Compound  Case  Method  Remark  Result
BPSG with an atomic ratio B:P:Si = 3:2:14 (modeled as Si28B6P4O75)  reaction B-O + H2S → B-SH + H-O of one molecule with one B-O bond, transition state of attack on B bonded to 3 O at one representative 1.36 Å bond, leaving O bonded to 1 B and 1 Si, 137° bond angle at that O  r2SCAN+rVV10  the glass is a bond-switching model; the attacked bond doesn't fully break  imaginary frequency ωi of the unstable mode in an otherwise rigid glass 1141 1/cm; distance of the departing oxygen atom from the attacked boron atom 1.51 angstrom; distance between the attacked B and the S of the molecule 2.25 angstrom; distance d(S–H) between the molecule's S and the H being transferred 1.70 angstrom; distance between the leaving-group oxygen and the transferring hydrogen 1.21 angstrom
amorphous BN with sp² bonding  reaction B-N + H2S → B-SH + H-N of one molecule with one B-N bond, TS for attack on B at one typical site: 1.42 Å bond, B with 3 N neighbors, leaving N with 3 B neighbors, angles to the bond 102° and 115°  r2SCAN+rVV10  the glass is a bond-switching model; the attacked bond doesn't fully break  imaginary frequency ωi of the unstable mode in an otherwise rigid glass 1362 1/cm; distance of the departing nitrogen atom from the attacked boron atom 1.51 angstrom; distance between the attacked B and the S of the molecule 2.22 angstrom; distance d(S–H) between the molecule's S and the H being transferred 1.63 angstrom; distance between the leaving-group nitrogen and the transferring hydrogen 1.36 angstrom
MgSiO3 (amorphous)  reaction Mg-O + H2 → Mg-H + H-O of one molecule with one Mg-O bond, at the TS of a representative 1.99 Å Mg–O bond, attacked Mg with 5 O neighbours, leaving O with 1 Si and 2 Mg at 121°, 145° to the bond  r2SCAN+rVV10  a learned potential made the glass; other bonds change too; the attacked bond doesn't fully break; a higher saddle may lie on the way  imaginary frequency ωi of the unstable mode in an otherwise rigid glass 220 1/cm; distance of the departing oxygen atom from the attacked magnesium atom 2.53 angstrom; Mg–H distance (attacked atom to the molecule's attacking atom) 1.90 angstrom; distance between the attacking H of the molecule and the transferred H 1.78 angstrom; distance between the leaving-group oxygen and the transferring hydrogen 0.99 angstrom
SnO2 (amorphous)  reaction Sn-O + H2O → Sn-OH + H-O of one molecule with one Sn-O bond, transition state for one 1.93 Å Sn–O bond chosen for a low TS energy, attacked Sn bonded to 5 O, leaving O bonded to 2 Sn with a bond angle of 128°  r2SCAN+rVV10  a learned potential made the glass; the attacked bond doesn't fully break  imaginary frequency ωi of the unstable mode in an otherwise rigid glass 238 1/cm; distance of the departing oxygen atom from the attacked tin atom 2.02 angstrom; distance between the attacked Sn and the O of the molecule 2.11 angstrom; distance d(O–H) between the molecule's O and the H being transferred 1.09 angstrom; distance between the leaving-group oxygen and the transferring hydrogen 1.35 angstrom